Computed values

DD-PBE0 on HSE06 geometries gives Cd_{Si} in c-elemental silicon (charge 0, spin 1, about C3v symmetry, nucleus: Si with 4 Si at 2.36 Å, 3.73 Å from the atom with the most spin, mean of 6 alike) (remark: the ground state is unsure; the isotropic part lacks core polarization) a ²⁹Si a_iso of -7.44 MHz and an anisotropic part b of the silicon-29 hyperfine interaction (where A∥ = a + 2b) of -2.37 MHz.